Simulation summary

crystal  symmetry  case  theory  remark  result  experiment
thortveitite (scandium pyrosilicate)  C2/m  -  HSE06 (on a learned potential's structures, which DFT didn't relax again where its forces were small, with any size correction from that potential's own relaxations, and in HSE06's lattice)  -  E_m (H_i, lowest-barrier path, HSE06) 0.935 eV  -
lime (CaO)  -  -  r2SCAN meta-GGA  -  crystallographic density D_x 3.38 g/cm³; atomization energy per atom 5.68 eV per atom  density 3.37 g/cm³ (lime), cohesive energy 5.46 eV per atom (atomization enthalpy at 298 K, from measured heats, thermochemical cycle)
Ca3AuSn3  Imm2  -  r2SCAN meta-GGA  -  crystallographic density D_x 5.50 g/cm³; ΔE vs. competing phases 78 meV per atom; atomization energy per atom 3.47 eV per atom; electronic density of states at the Fermi level N(E_F) 0.40 per eV per atom  -
Na6In5SnSb6  P31m  (0001) slab  the study of adsorption in HSE06+D4 (starting from r2SCAN's structures)  -  ΔE_ads of H (HSE06-D4) 0.151 eV  -
Se4N4  C2/c  -  HSE06 hybrid DFT  -  theoretical band-gap energy 2.73 eV  -
Ca2TaMoO6  P2_1/c  (110) slab  r2SCAN meta-GGA  -  surface energy per unit area 1.47 J m-2  -
CeTiGe  I4/mmm  (001) slab  r2SCAN meta-GGA  -  vacuum work function 2.21 eV  -
zirconium(IV) oxide  Pca2_1  vanadium substitutional on zirconium  the study of a defect (r2SCAN, along one configuration coordinate)  -  defect luminescence FWHM at 300 K 0.63 eV; Huang–Rhys parameter S of the defect center 18.2  -
InSe3  P1  -  HSE06 hybrid DFT  -  theoretical minimum direct energy gap 1.61 eV; theoretical SOC-corrected band gap 1.48 eV  -
CaRh2Ge2  I4/mmm  -  r2SCAN meta-GGA  -  crystallographic density D_x 7.27 g/cm³; ΔE vs. competing phases -108 meV per atom; atomization energy per atom 5.01 eV per atom; electronic density of states at the Fermi level N(E_F) 0.28 per eV per atom  -
TbMgGa  P-62m  -  r2SCAN+rVV10  -  cell volume per atom 22.3 Å^3/atom  -
Ba3NbO6  P1  (101) surface, another cut  r2SCAN meta-GGA  may be polar  surface energy per unit area 0.68 J m-2  -
V5P3N  P63/mcm  (11-22) surface  r2SCAN meta-GGA  -  surface energy per unit area 1.34 J m-2  -
ZnIn17Al18P36  Pm  -  r2SCANh  -  ΔE_f -0.56 eV per atom  -
plumbous oxide  P4/nmm  -  r2SCAN+U  -  net spin moment 0.00 μ_B/atom  -
Sr2Cd2P3  C2/m  -  r2SCAN meta-GGA  -  crystallographic density D_x 4.77 g/cm³; ΔE vs. competing phases 11 meV per atom; atomization energy per atom 3.16 eV per atom  -
Th3GeO8  I-42m  -  HSE06 hybrid DFT  -  theoretical band-gap energy 5.70 eV  -
AgCu2PS4  Pmn2_1  -  r2SCAN meta-GGA  -  theoretical band-gap energy 1.53 eV  -
ErMn2Ge2  I4/mmm  -  vdW-DF-cx  4f moments left out  net spin moment 0.00 μ_B/atom  -
VCr2Si  P4_2/mmc  -  r2SCAN meta-GGA  -  cell volume per atom 11.7 Å^3/atom  -
potassium tetratitanate  C2/m  -  r2SCAN meta-GGA  -  cell volume per atom 13.3 Å^3/atom  -
Hf2NbMn8Al  P3m1  (11-22) surface  r2SCAN meta-GGA  -  surface energy per unit area 2.04 J m-2  -
MnZrO3  R3c  -  r2SCAN+U  -  cell volume per atom 12.2 Å^3/atom  -
Ca3C3Cl2  Cmcm  -  r2SCAN+rVV10  -  crystallographic density D_x 2.58 g/cm³; ΔE vs. competing phases -49 meV per atom; atomization energy per atom 5.34 eV per atom  -
Sr2Pd10H  Cmm2  -  r2SCAN meta-GGA  -  cell volume per atom 17.4 Å^3/atom  -
Sm2(CN2)3  C2/m  (100) slab  r2SCAN meta-GGA  4f levels left out  ionisation energy 5.52 eV  -
Ba2GdInSe5  Cmc2_1  -  r2SCAN meta-GGA  -  modulus of rigidity 21 GPa; modulus of elasticity 53 GPa  -
LaRu4Ge6  I-42m  -  r2SCAN meta-GGA  -  crystallographic density D_x 8.32 g/cm³; ΔE vs. competing phases 57 meV per atom; atomization energy per atom 5.20 eV per atom; electronic density of states at the Fermi level N(E_F) 0.47 per eV per atom  -
TaMnGe  P-62m  -  r2SCAN meta-GGA  -  ΔE_f -0.34 eV per atom  -
ZnS2O6F2  P-3  -  the study of doping limits (r2SCAN+rVV10, against HSE06's band edges)  -  Fermi-level limit for hole doping, measured upward from the top of the valence band 0.94 eV  -
AuO  C2/m  interstitial He  r2SCAN meta-GGA  in a cell of 12 atoms  binding energy of an extra helium atom to the host lattice -0.57 eV; lattice volume expansion due to a single helium interstitial 26.7 Å3  -
Lu15InZr16O56  C2  -  r2SCAN meta-GGA  -  net spin moment 0.00 μ_B/atom  -